According to rev-vdW-DF2, the elementary step SiH₂F* → SiHF* + H* at the Co/Si-terminated (100) surface of CoSi (remark: this method missed its lab check) has a forward activation barrier from the adsorbed reactant of 0.29 eV.
At the LAK + defect scattering theory level, a Ga_{Rh} center in rhodium in Fm3̄m, No. 225 shows a specific residual resistivity (dilute limit) of 3.14 μΩ cm per at.%.
According to B2GP-PLYP-D3(BJ)//ωB97X-D3(BJ), the reaction CH₂OH(g) + e⁻ → CH₂(g) + OH⁺(g) + 2e⁻ (parent molecule: hydroxymethyl radical) (remark: not checked against measurements) has a thermochemical reaction threshold ΔE(0 K) of 17.41 eV.
At the PBEsol level, a cluster of 6 ruthenium atoms on an octahedrally coordinated (1T) SnS₂ monolayer (lowest-energy geometry found, no chemical reaction with the support) (remark: the same calculation in r2SCAN+rVV10 missed its lab check; a larger cell may hold a lower, longer shape; rests on an intact structure that is metastable against reacting with the surface) shows an energy released per atom when isolated adatoms aggregate into the cluster (positive if exothermic) of -0.22 eV, an energy per metal atom referenced to the bulk phase of the metal of 1.82 eV and an Eb = (E_slab + n E_atom − E_cluster/slab)/n of 5.95 eV.
At the a collision-limit estimate on PBE0-D3(BJ) level, the gas-phase reaction MoF6 → MoF5 + F (remark: not checked against measurements) shows a log₁₀ of the upper-bound high-pressure-limit rate coefficient in s⁻¹ at 200 °C of -19.9, a log₁₀ of the upper-bound high-pressure-limit rate coefficient in s⁻¹ at 300 °C of -13.2 and a log₁₀ of the upper-bound high-pressure-limit rate coefficient in s⁻¹ at 400 °C of -8.5.
According to rev-vdW-DF2 on r2SCAN+rVV10 geometries, one HF molecule in amorphous silicon oxycarbide with 9% C and no H (modelled as Si42C10O64) (at one cell's bottleneck, in a ring of 8 Si, 2 C and 6 O atoms, centred 1.92 Å from the nearest atom of the undisturbed glass, closest contact H to O 1.54 Å) (remark: not checked against measurements; the glass is a bond-switching model; for the intact gas, which may also react with the glass) has a permeation barrier (highest point on the lowest-barrier path through the glass, relative to the free gas) of 1.51 eV and a bottleneck energy of the easiest diffusion path through the glass, relative to the most stable site of 1.98 eV.
According to scalar-relativistic Hartree-Fock, an isolated neutral P–P atom pair (lowest state found, referenced to the free atoms) (remark: not checked against measurements) has a V(r = 0.4 Å) of 1116.8 eV, a V(r = 0.45 Å) of 818.6 eV, a V(r = 0.5 Å) of 603.7 eV, a V(r = 0.6 Å) of 347.3 eV, a V(r = 0.7 Å) of 214.6 eV and a V(r = 0.8 Å) of 140.2 eV.
At the PBE0-D3(BJ)//ωB97X-D3(BJ) level, the gas-phase dissociative electron attachment e⁻ + ScH(NHMe)2 → ScH(NHMe) + NHMe⁻ (remark: not checked against measurements) shows a thermochemical reaction threshold ΔE(0 K) of 3.68 eV.
According to optB88-vdW//rev-vdW-DF2, the reaction Pt(MeCp)(CH3)* → Pt(CH3)* + (MeCp)* on Si-terminated PtSi(011) (axes b < a < c) (remark: the same calculation in rev-vdW-DF2 missed its lab check; the saddle has no imaginary mode on a rigid slab) has a forward activation barrier from the adsorbed reactant of 0.09 eV.
At the r2SCAN level, an O atom (of a hydroxyl; neighbours Ga at 1.89 Å (which has 5 O), Ga at 1.94 Å (5 O); H at 0.987 Å; 0.99 Å from the defect) at an O vacancy holding two H (charge +2; as one H on metal and a hydroxyl; the missing O was bonded to 1 Ga and 3 Zn; nearest metals Ga at 1.7 Å, Zn at 2.1 Å, Zn at 2.2 Å, Zn at 2.7 Å and Ga at 3.0 Å) in amorphous In-Ga-Zn-O (In:Ga:Zn = 1:3:2) (remark: such values missed their lab check; a learned potential made the glass; includes a lasting rearrangement of the glass) shows a NQCC C_Q for ¹⁷O of 7.78 MHz and an EFG tensor asymmetry of 0.47.
At the r2SCAN level, an O atom (bonded to 1 In, 1 Ga and 1 Zn; 3.66 Å from the defect) at interstitial H (charge +1; as a hydroxyl; nearest metals Zn at 2.5 Å, In at 2.6 Å, Ga at 3.0 Å, In at 3.0 Å and In at 3.2 Å) in amorphous-phase InGaZnO₄ (remark: not checked against measurements; a learned potential made the glass; includes a lasting rearrangement of the glass; without the cell's charged background, about 0.2 eV higher per unit of positive charge; with the core hole its sign may differ) shows an O 1s XPS binding energy shift (initial-state approximation) referenced to the mean of all O sites in the defect-free film of -0.22 eV and a ΔEB(O 1s, initial state) with respect to the same site in the defect-free cell of 0.45 eV.
At the r2SCAN+rVV10 level, a C atom (bonded to 2 C and S, and to Ru of the surface) of intact adsorbed PhSH on uncovered (0001) face of ruthenium (surface coverage 0.99 nm⁻²) (remark: at best metastable, as a reacted form is lower) shows an internuclear distance of the carbon-carbon bond of 1.44 Å, a C–S bond length of 1.79 Å, an adsorbate–surface C–Ru bond length of 2.12 Å and a perpendicular height above the outermost heavy atom of the adsorbate-free substrate of 2.1 Å.
According to r2SCAN+rVV10, wurtzite-structure Al₀.₇₅Sc₀.₂₅N with 6.25% cation-site occupancy by zirconium and 2.08% charge-compensating metal-site vacancies (zero stress, one Al₃₂Sc₁₂Zr₃N₄₈ special quasirandom structure (SQS)) has an average Bader charge per Al atom of 2.50 e, an average Bader charge per Sc atom of 1.89 e, an average Bader charge per Zr atom of 2.32 e and an average Bader charge per N atom of -2.28 e.
At the transition-state theory on rev-vdW-DF2//r2SCAN+rVV10 level, the reaction MoCl5 → MoCl4* + Cl* at a full inhibitor layer of 1,2-ethanedithiol (bound by ethanedithiol → C2H4* + 2 S* + H2; 2.0 per nm²), less one molecule per cell, on clean (110) facet of W (A = 1.48 nm², P = 10 Pa) (remark: not checked against measurements; the inhibitors move aside, over an unknown barrier; with estimated vibrations) shows a log10 of net reaction events per site per second at 250 °C, disregarding competing reactions of 4.1, a log10 of net reaction events per site per second at 400 °C, disregarding competing reactions of 4.1 and a log10 of net reaction events per site per second at 550 °C, disregarding competing reactions of 4.0.
At the PBEsol level, the (-312) twin boundary in β-Ga2O3 (remark: not checked against measurements; a lower structure may exist) shows a grain boundary energy per unit area of 1.263 J/m².
According to r2SCAN, LiCu₂Si in Fm3̄m, No. 225 (remark: not checked against measurements) has a Si-p fraction of the projected DOS at the Fermi energy of 50 %.